formula & symmetry & case & functional & lowest optical-branch frequency at the BZ center (negative for an imaginary mode) [1/cm] \\
\hline
tetragonal PdAs2 (palladium diarsenide) & I4/mmm, tetragonal & - & vdW-DF-cx & 51.34 \\
trigonal InScYN3 & P3m1, trigonal & - & DFT (r2SCAN) & 69.29 \\
trigonal ZnHgSeTe & P3m1, trigonal & +3% isotropic strain within the (11-20) plane & DFT (PBEsol) & 31.37 \\
tetragonal AgInO & P4/mmm, tetragonal & - & WC & -66.88 \\